r²SCAN run on V₂Ta [P6₃/mmc] finished: energy of formation = -0.14 eV/atom
r²SCAN run on Ga₃Cs₂ [I4/mmm] finished: electrons per atom (filled shells, Cs 5p) = 5.9, band centre from the valence band top (filled shells, Cs 5p) = -10.78 eV, electrons per atom (filled shells, Ga 4s) = 1.2, band centre from the valence band top (filled shells, Ga 4s) = -5.95 eV, electrons per atom (filled shells, Ga 4p) = 2.3, band centre from the valence band top (filled shells, Ga 4p) = -2.70 eV
r2SCAN+rVV10 run on C5H7N3O4 [P-1] finished: mean Bader basin volume (C) = 8.6 Å³, mean Bader basin volume (H) = 4.6 Å³, mean Bader basin volume (O) = 16.5 Å³, mean Bader basin volume (N) = 11.0 Å³
r²SCAN run on SrSbTeO₆ [P3̄1c] finished: energy above hull = 128 meV/atom, cohesive energy = 4.38 eV/atom, density = 5.30 g/cm³, formation energy with spin-orbit coupling = -1.738 eV/atom
r2SCAN shifted to the HSE06 gap run on PtAgIO₆ [P3̄1c] finished: refractive index at long wavelengths = 2.42, electronic permittivity = 5.87, refractive index at 589 nm = 2.67, birefringence at long wavelengths = 0.201, birefringence at 589 nm = 0.196, onset of direct absorption at 1 per μm = 2.65 eV
r²SCAN run on Cu₂Pd₂V [C2/m] (remark: metallic, and in good metals electrons carry most of the heat) finished: bulk over shear modulus = 2.56, longitudinal sound speed = 5.09 km/s, transverse sound speed = 2.58 km/s, mean sound speed = 2.90 km/s, Debye temperature = 364 K, minimum lattice thermal conductivity = 1.0 W/(m K)
r²SCAN run on BeZnS₂ [Pmn2₁] finished: energy above hull = 25 meV/atom, cohesive energy = 3.87 eV/atom, density = 3.41 g/cm³
r2SCAN+rVV10 shifted to the HSE06 gap run on Ac₂NdRb₃Te₆ [C2/m] finished: refractive index at long wavelengths = 2.37, electronic permittivity = 5.60, refractive index at 589 nm = 2.60, birefringence at long wavelengths = 0.126, birefringence at 589 nm = 0.208, onset of direct absorption at 1 per μm = 2.81 eV